Simulation summary

compound & space group & case & functional & volume [Å³ per atom] \\
\hline
Sn$_3$S$_2$Se$_4$ & P$\bar{3}$m1, trigonal & biaxial ε$_∥$ = +3%, (0001) plane & HSE06+D3 & 26.3 \\
NbPtIr$_4$ intermetallic & F$\bar{4}$3m, cubic & - & PET-OMat-S (machine-learned potential) & 16.1 \\
quaternary Heusler CoFeMnSi & - & - & BEEF-vdW & 11.0 \\
MgYZn2Ga & I-4m2 & - & HSEsol & 19.0 \\